Computed values

Calculations on CoAlRuTa [No. 47] (in the TaRuIrCo lattice) with LDA (VWN) yield a density of states N(E) averaged over approximately EF ± 0.2 eV of 0.918 states/eV per atom, a mean Fermi velocity ⟨vF⟩ of 3.051 10⁵ m/s and a maximum local spin moment of 0.000 μB.

Calculations on RuSnPb2O6 [No. 123] (under 12 GPa pressure) with GGA-PBEsol yield a unit cell dimension a of 5.605 Å, a unit-cell edge length c of 3.850 Å, a ρ of 10.03 g/cm^3, a mean NN distance of 2.103 Å and a Ru-site bond length averaged over the 6 nearest neighbours of 1.943 Å.

Calculations on rock-salt SnTe [Fm-3m] with r²SCAN yield a longitudinal acoustic velocity (polycrystalline average) of 3.681 km s⁻¹, a vt (polycrystal) of 2.213 km s⁻¹ and a Debye temperature derived from elastic moduli of 228.7 K. As measured, it has a longitudinal speed of sound of 3.23 km/s (298 K), a transverse speed of sound of 1750 m/s (ultrasonic pulse echo) and a Debye temperature of 150 K (rock salt, 300 K).

Calculations on NiTi2ZrSi4 [No. 6] with LAK yield a calculated electronic band gap of 0.00 eV.

With r2SCAN+D3(BJ), we obtain for a sheet of InS (+1.5% uniaxial strain along a shortest lattice vector) a calculated electronic band gap of 2.29 eV.

With PW91, we obtain for ZnHg4S5 [I-4m2] (remark: doubtful: it includes the strain energy of another functional's geometry) an E_form of -0.24 eV per atom.

Calculations on Zr2SrBaO6 [No. 38] (-2.4% uniaxial strain parallel to [001]) with HSE yield a calculated electronic band gap of 4.68 eV.

Calculations on Cs2Te [P63/mmc] with B3LYP yield a calculated electronic band gap of 3.16 eV. In the lab, Cs2Te (Pnma) shows a band gap of 3.3 eV.

With optB86b-vdW, we obtain for NbLiS3 [No. 161] (-1.5% (0001) biaxial strain) a calculated electronic band gap of 0.83 eV.

Calculations on InAlO3 [R3c] (-1% uniaxial strain along [1-100]) with HSE06@PBE yield a calculated direct gap Eg,dir of 4.103 eV.

With WC, we obtain for YFeAsS [No. 129] (alternating spin-up and spin-down (100) planes) a magnetization M of 0.00 μ_B/atom.

With r²SCAN, we obtain for Ti2CSn MAX phase (+4.5% shear deformation between [0001] and [1-100]) a mean NN distance of 2.316 Å, a shortest Sn–neighbor distance in the first coordination shell of 2.879 Å and a longest Sn–X distance (X = first-shell neighbor) of 3.170 Å.

Calculations on Nb2TiCN2 [No. 107] (+1.6% uniaxial strain parallel to [001]) with r²SCAN yield a density of states N(E) averaged over approximately EF ± 0.2 eV of 0.375 states/eV per atom.

Calculations on ZnPbSeTe [No. 156] with GGA-PBEsol yield a lowest zone-center optical phonon frequency (negative if imaginary) of 18.66 1/cm.

Calculations on CuNaH2S2 [No. 49] (-0.5% (010) biaxial strain) with r²SCAN yield a calculated direct gap Eg,dir of 2.059 eV.

Calculations on ordered Sn0.5Ge0.5 [No. 194] with r²SCAN yield a lowest zone-center optical phonon frequency (negative if imaginary) of 65.12 1/cm.